Within LAK on r²SCAN geometries, a Ga atom (bonded to 5 O; 3.66 Å from the defect) at an O vacancy (charge 0; the missing O was bonded to 3 Ga; nearest metals Ga at 1.5 Å, Ga at 1.5 Å, Ga at 3.4 Å, Ga at 3.7 Å and Ga at 3.7 Å) in amorphous In-Ga-O with In:Ga = 1:5 (remark: such values missed their lab check; a learned potential made the glass; includes a lasting rearrangement of the glass; the sign means little, as η is near 1) is found to have a C_Q(⁷¹Ga) of 19.8 MHz. Within r²SCAN+rVV10, the etch step (*Si)2(*SiH)Si(NH2) + HF(g) + H2O(g) → (*Si)2SiF(NH2) + *SiH2 + H2O(g) (HF breaking the Si-Si dimer bond, with H2O as the proton's relay) on (NH2 + H)/Si(100)-(2×1) (one pair on each dimer, every NH2 on the same side of the row) (1.18 nm² cell) (remark: this method missed its lab check on barriers) is found to have a forward barrier from the adsorbed state of 2.05 eV. an unsupported orthorhombic GeO2(110) film (α-PbO2 type, Pbcn, 4 cation layers) (indexed on a 4.3 × 5.3 × 4.8 Å cell, with 2 H2O taken up on each face per 33 Å² cell) was studied in r²SCAN+rVV10 (remark: not checked against measurements), where its d_1,2 (cation layers numbered from the surface, mean of both surfaces) equals 3.351 Å and its d_2,3 (cation layers numbered from the surface, mean of both surfaces) equals 3.348 Å. Solute Ir atoms in AlNi (Pm-3m) (rich limits set by the pure elements or spontaneous vacancies, ignoring other compounds) was studied in r2SCAN (remark: this method missed its lab check; this route is in doubt), where its Q (V_Al mechanism, equilibrium, Ni-rich, from the most stable site) equals 3.63 eV and its Al-rich equilibrium activation enthalpy of diffusion via V_Al, with its most stable site as the zero of energy equals 6.79 eV.